First-principles data

AgCoRhF6 (P312, no. 149) / r2SCAN+U / vibrational free energy (50 K) 49 meV/atom / vibrational free energy (100 K) 46 meV/atom / vibrational free energy (200 K) 32 meV/atom / vibrational free energy (298 K) 9 meV/atom / vibrational free energy (600 K) -102 meV/atom / vibrational free energy (1000 K) -305 meV/atom
Mg2VO3 (P-3m1, no. 164) / r2SCAN+U / vibrational free energy (50 K) 71 meV/atom / vibrational free energy (100 K) 71 meV/atom / vibrational free energy (200 K) 66 meV/atom / vibrational free energy (298 K) 55 meV/atom / vibrational free energy (600 K) -16 meV/atom / vibrational free energy (1000 K) -165 meV/atom
calcium orthostannate (Imma, no. 74) / r2SCAN / vibrational free energy (50 K) 61 meV/atom / vibrational free energy (100 K) 60 meV/atom / vibrational free energy (200 K) 52 meV/atom / vibrational free energy (298 K) 36 meV/atom / vibrational free energy (600 K) -51 meV/atom / vibrational free energy (1000 K) -222 meV/atom
Ruddlesden-Popper SrLa2Al2O7 (I4/mmm) / r2SCAN / vibrational free energy (50 K) 64 meV/atom / vibrational free energy (100 K) 63 meV/atom / vibrational free energy (200 K) 54 meV/atom / vibrational free energy (298 K) 38 meV/atom / vibrational free energy (600 K) -49 meV/atom / vibrational free energy (1000 K) -220 meV/atom
LaAlSi2 (P-3m1, no. 164) / r2SCAN / vibrational free energy (50 K) 41 meV/atom / vibrational free energy (100 K) 38 meV/atom / vibrational free energy (200 K) 24 meV/atom / vibrational free energy (298 K) 0.0 meV/atom / vibrational free energy (600 K) -115 meV/atom / vibrational free energy (1000 K) -326 meV/atom
normal spinel magnesium orthotitanate (Fd-3m, no. 227) / r2SCAN / vibrational free energy (50 K) 76 meV/atom / vibrational free energy (100 K) 76 meV/atom / vibrational free energy (200 K) 71 meV/atom / vibrational free energy (298 K) 59 meV/atom / vibrational free energy (600 K) -10 meV/atom / vibrational free energy (1000 K) -157 meV/atom
BaMn2O4 (P21/m) / r2SCAN+U / vibrational free energy (50 K) 60 meV/atom / vibrational free energy (100 K) 58 meV/atom / vibrational free energy (200 K) 48 meV/atom / vibrational free energy (298 K) 30 meV/atom / vibrational free energy (600 K) -64 meV/atom / vibrational free energy (1000 K) -243 meV/atom
Cu4TiSe4 (I-42m) / r2SCAN / vibrational free energy (50 K) 29 meV/atom / vibrational free energy (100 K) 24 meV/atom / vibrational free energy (200 K) 3 meV/atom / vibrational free energy (298 K) -29 meV/atom / vibrational free energy (600 K) -170 meV/atom / vibrational free energy (1000 K) -417 meV/atom
Ca2NiTe4O10Cl2 (P-1, no. 2) / r2SCAN+U / vibrational free energy (50 K) 57 meV/atom / vibrational free energy (100 K) 54 meV/atom / vibrational free energy (200 K) 41 meV/atom / vibrational free energy (298 K) 20 meV/atom / vibrational free energy (600 K) -84 meV/atom / vibrational free energy (1000 K) -277 meV/atom
ordered Hg0.25Cd0.75Te (P-4m2, no. 115) / r2SCAN+rVV10 / vibrational free energy (50 K) 15 meV/atom / vibrational free energy (100 K) 6 meV/atom / vibrational free energy (200 K) -28 meV/atom / vibrational free energy (298 K) -74 meV/atom / vibrational free energy (600 K) -258 meV/atom / vibrational free energy (1000 K) -563 meV/atom
YIn3S6 (P2_1/m, no. 11) / r2SCAN / vibrational free energy (50 K) 34 meV/atom / vibrational free energy (100 K) 31 meV/atom / vibrational free energy (200 K) 13 meV/atom / vibrational free energy (298 K) -15 meV/atom / vibrational free energy (600 K) -144 meV/atom / vibrational free energy (1000 K) -373 meV/atom
Sr2InWO6 (P2_1/c, no. 14) / r2SCAN+U / vibrational free energy (50 K) 56 meV/atom / vibrational free energy (100 K) 54 meV/atom / vibrational free energy (200 K) 42 meV/atom / vibrational free energy (298 K) 22 meV/atom / vibrational free energy (600 K) -78 meV/atom / vibrational free energy (1000 K) -268 meV/atom